When SrNb2O4 [Pbcm, #57] is calculated with HSE06 + SOC, the Seebeck coefficient along a at zero doping and T = 900 K is 368 μV/K, the thermopower S (undoped, b direction, 900 K) is -190 μV/K and the thermoelectric power of the undoped crystal parallel to the c axis at 900 K is 263 μV/K. When NbNiB2 [Pnma, #62] is calculated with r2SCAN + SOC (remark: The undoped crystal's own electrons and holes change the coefficient by 10 μV/K or more up to 10²¹ per cm³ at 300 K, up to 10²¹ at 600 K and up to 10²¹ at 900 K, and the second set's often at heavier doping and lower temperature too. Those values, of which some even have their sign reversed, hang on the overlap, and on giving electrons and holes the same relaxation time. r2SCAN can close a real gap), the Seebeck coefficient along a at zero doping and T = 300 K is -2 μV/K, the Seebeck coefficient along a at zero doping and T = 600 K is -8 μV/K, the thermopower S (undoped, b direction, 600 K) is 1 μV/K and the thermopower S (undoped, b direction, 900 K) is 2 μV/K. When Ba2Sr2Bi2S [I4/mmm] is calculated with HSE06 + SOC, the Seebeck coefficient along a at zero doping and T = 300 K is -217 μV/K, the Seebeck coefficient along a at zero doping and T = 600 K is -96 μV/K, the Seebeck coefficient along a at zero doping and T = 900 K is -75 μV/K and the thermoelectric power of the undoped crystal parallel to the c axis at 900 K is 146 μV/K. We ran r2SCAN + SOC on LiBaGe2 [Pnma, #62] (remark: The undoped crystal's own electrons and holes change the coefficient by 10 μV/K or more up to 10²¹ per cm³ at 300 K, up to 10²¹ at 600 K and up to 10²¹ at 900 K, and the second set's often at heavier doping and lower temperature too. Those values hang on the overlap, and on giving electrons and holes the same relaxation time. r2SCAN can close a real gap. HSE06 gives these bands no gap) and found that its thermoelectric power of the undoped crystal parallel to the c axis at room temperature is -14 μV/K. When Ca2Sb2S5 [P2_1/c, #14] is calculated with HSE06 + SOC, the undoped Seebeck coefficient at 900 K is -262 μV/K. We ran r2SCAN + SOC on Bi3InS6 [R3m] (remark: The undoped crystal's own electrons and holes change the coefficient by 10 μV/K or more up to 10¹⁸ per cm³ at 600 K and up to 10¹⁹ at 900 K, and the second set's often at heavier doping and lower temperature too. Those values, of which some even have their sign reversed, hang on the gap, and on giving electrons and holes the same relaxation time. r2SCAN usually makes a gap too narrow. HSE06 gives these bands a gap of 0.81 eV) and found that its thermoelectric power of the undoped crystal parallel to the c axis at room temperature is 826 μV/K, its thermoelectric power of the undoped crystal parallel to the c axis at 600 K is 555 μV/K and its thermoelectric power of the undoped crystal parallel to the c axis at 900 K is 475 μV/K. When AgPtAsS2 [Cmc2_1, #36] is calculated with HSE06 + SOC, the undoped Seebeck coefficient at room temperature is -309 μV/K. We ran r2SCAN + SOC on GeSi2S6 [C2/c, #15] and found that its S (undoped, highest-σ direction, 900 K) is -562 μV/K, its thermopower S at 900 K (undoped, direction of second-highest electrical conductivity) is 213 μV/K and its intrinsic thermopower along the third most conductive direction at 900 K is -651 μV/K. When Bi2Se2S [R3m, #160] is calculated with HSE06 + SOC, the thermoelectric power of the undoped crystal parallel to the c axis at 600 K is 122 μV/K. We ran HSE06 + SOC on PtGeSe3 [C2/m, #12] and found that its S (undoped, highest-σ direction, 600 K) is -314 μV/K, its thermopower S at 600 K (undoped, direction of second-highest electrical conductivity) is -801 μV/K and its intrinsic thermopower along the third most conductive direction at 600 K is -240 μV/K. We ran HSE06 + SOC on HgCdTeS [R3m, #160] and found that its Seebeck coefficient along a at zero doping and T = 300 K is 4 μV/K, its Seebeck coefficient along a at zero doping and T = 600 K is 12 μV/K and its thermoelectric power of the undoped crystal parallel to the c axis at room temperature is -141 μV/K. When Bi4GeSe7 [P-3m1, #164] is calculated with r2SCAN + SOC (remark: The undoped crystal's own electrons and holes change the coefficient by 10 μV/K or more up to 10¹⁸ per cm³ at 300 K, up to 10¹⁹ at 600 K and up to 10²⁰ at 900 K, and the second set's often at heavier doping and lower temperature too. Those values, of which some even have their sign reversed, hang on the gap, and on giving electrons and holes the same relaxation time. r2SCAN usually makes a gap too narrow. HSE06 gives these bands a gap of 0.23 eV), the Seebeck coefficient along a at zero doping and T = 600 K is -68 μV/K, the Seebeck coefficient along a at zero doping and T = 900 K is -67 μV/K and the thermoelectric power of the undoped crystal parallel to the c axis at room temperature is -6 μV/K. We ran r2SCAN + SOC on IrSe2 [Pnma] (remark: The undoped crystal's own electrons and holes change the coefficient by 10 μV/K or more up to 10²¹ per cm³ at 300 K, up to 10²¹ at 600 K and up to 10²¹ at 900 K, and the second set's often at heavier doping and lower temperature too. Those values hang on the overlap, and on giving electrons and holes the same relaxation time. r2SCAN can close a real gap) and found that its thermoelectric power of the undoped crystal parallel to the c axis at room temperature is -18 μV/K. When Al2GeTe4 [I-4, #82] is calculated with r2SCAN + SOC (remark: The undoped crystal's own electrons and holes change the coefficient by 10 μV/K or more up to 10¹⁸ per cm³ at 600 K and up to 10¹⁹ at 900 K, and the second set's often at heavier doping and lower temperature too. Those values hang on the gap, and on giving electrons and holes the same relaxation time. r2SCAN usually makes a gap too narrow. HSE06 gives these bands a gap of 0.88 eV), the Seebeck coefficient along a at zero doping and T = 300 K is 150 μV/K. We ran r2SCAN + SOC on AsSe2 [C2/m, #12] (remark: The undoped crystal's own electrons and holes change the coefficient by 10 μV/K or more up to 10¹⁹ per cm³ at 900 K, and the second set's often at heavier doping and lower temperature too. Those values hang on the gap, and on giving electrons and holes the same relaxation time. r2SCAN usually makes a gap too narrow. HSE06 gives these bands a gap of 1.06 eV) and found that its S (undoped, highest-σ direction, 600 K) is 68 μV/K and its S (undoped, highest-σ direction, 900 K) is 38 μV/K. We ran HSE06 + SOC on TlHgAsS3 [Cmce, #64] and found that its Seebeck coefficient along a at zero doping and T = 900 K is -63 μV/K and its thermoelectric power of the undoped crystal parallel to the c axis at 900 K is -1000 μV/K. We ran HSE06 + SOC on Ba3Sn2 [P4_32_12, #96] and found that its undoped Seebeck coefficient at room temperature is -406 μV/K. We ran HSE06 + SOC on Bi4In2S9 [P-3c1, #165] and found that its thermoelectric power of the undoped crystal parallel to the c axis at 600 K is 472 μV/K and its thermoelectric power of the undoped crystal parallel to the c axis at 900 K is 373 μV/K. When half-Heusler TiIrSb [F-43m, #216] is calculated with HSE06 + SOC, the undoped Seebeck coefficient at 900 K is 81 μV/K. We ran HSE06 + SOC on Pb2O3 [Cmcm, #63] and found that its undoped Seebeck coefficient at 900 K is -671 μV/K. We ran HSE06 + SOC on ordered SnTe0.2Se0.8 [C2/m, #12] and found that its undoped Seebeck coefficient at 900 K is 1 μV/K. We ran r2SCAN + SOC on LaCuSi [P6_3/mmc, #194] (remark: The undoped crystal's own electrons and holes change the coefficient by 10 μV/K or more up to 10²¹ per cm³ at 300 K, up to 10²¹ at 600 K and up to 10²¹ at 900 K, and the second set's often at heavier doping and lower temperature too. Those values, of which some even have their sign reversed, hang on the overlap, and on giving electrons and holes the same relaxation time. r2SCAN can close a real gap. HSE06 gives these bands no gap) and found that its undoped Seebeck coefficient at room temperature is -9 μV/K, its undoped Seebeck coefficient at 600 K is -15 μV/K and its undoped Seebeck coefficient at 900 K is -16 μV/K. We ran r2SCAN + SOC on Hg4CdS5 [P3m1] (remark: The undoped crystal's own electrons and holes change the coefficient by 10 μV/K or more up to 10¹⁹ per cm³ at 300 K, up to 10²⁰ at 600 K and up to 10²⁰ at 900 K, and the second set's often at heavier doping and lower temperature too. Those values, of which some even have their sign reversed, hang on the gap, and on giving electrons and holes the same relaxation time. r2SCAN usually makes a gap too narrow) and found that its thermoelectric power of the undoped crystal parallel to the c axis at room temperature is -167 μV/K, its thermoelectric power of the undoped crystal parallel to the c axis at 600 K is -132 μV/K and its thermoelectric power of the undoped crystal parallel to the c axis at 900 K is -101 μV/K. When SnAs4Se7 [P-3m1, #164] is calculated with HSE06 + SOC, the thermoelectric power of the undoped crystal parallel to the c axis at room temperature is -320 μV/K and the thermoelectric power of the undoped crystal parallel to the c axis at 600 K is 279 μV/K.